Calculated properties

[r2SCAN] NpSi (space group Pnma): average Np Bader charge = 1.08 e, average Si Bader charge = -1.08 e